{"compound": "Y2MnFe3Al4C2", "space_group": "Fmmm, #69", "method": "PET-OMat-S (machine-learned potential)", "aggregate shear-wave velocity V_S [km/s]": 4.455, "θ_D from elastic constants [K]": 609.9}
{"compound": "Pt4SnSi3S4", "space_group": "P1", "method": "PET-MAD-S 1.6 (machine-learned potential)", "aggregate shear-wave velocity V_S [km/s]": 3.010, "θ_D from elastic constants [K]": 385.6}
{"compound": "In2AlGaTe3Se", "space_group": "Cm", "method": "PBEsol", "aggregate shear-wave velocity V_S [km/s]": 1.496, "θ_D from elastic constants [K]": 162.1}
{"compound": "Al5As4Sb", "space_group": "I-4", "method": "PBEsol", "aggregate shear-wave velocity V_S [km/s]": 3.098, "θ_D from elastic constants [K]": 355.9}
{"compound": "MgTi5Al2", "space_group": "Cmmm", "method": "MACE-MPA-0 (machine-learned potential)", "aggregate shear-wave velocity V_S [km/s]": 3.377, "θ_D from elastic constants [K]": 436.3}
{"compound": "MgCdGe2Bi3As", "space_group": "P1", "method": "PET-OMat-S (machine-learned potential)", "aggregate shear-wave velocity V_S [km/s]": 1.387, "θ_D from elastic constants [K]": 144.3}
{"compound": "MnZn2CoSe4", "space_group": "P-42m, #111", "method": "MACE-MPA-0 (machine-learned potential)", "remark": "doubtful: it relaxed to a cell whose proportions differ from the given one's by over 8%", "aggregate shear-wave velocity V_S [km/s]": 1.774, "θ_D from elastic constants [K]": 205.2}
{"compound": "Rb2SnGeSbBi", "space_group": "Cm, #8", "method": "PBEsol", "aggregate shear-wave velocity V_S [km/s]": 1.603, "θ_D from elastic constants [K]": 159.8}
{"compound": "Cd2Fe3Si", "space_group": "R-3m, #166", "method": "PBEsol", "aggregate shear-wave velocity V_S [km/s]": 2.957, "θ_D from elastic constants [K]": 409.5}
{"compound": "LiGaF4", "space_group": "Cmmm", "method": "PBEsol", "aggregate shear-wave velocity V_S [km/s]": 2.953, "θ_D from elastic constants [K]": 444.3}
{"compound": "Sn2Si2Ge", "space_group": "R3m, #160", "method": "PET-OMat-S (machine-learned potential)", "aggregate shear-wave velocity V_S [km/s]": 2.731, "θ_D from elastic constants [K]": 300.3}
{"compound": "MgZn7S2O6", "space_group": "P3m1, #156", "method": "PBEsol", "aggregate shear-wave velocity V_S [km/s]": 2.687, "θ_D from elastic constants [K]": 378.8}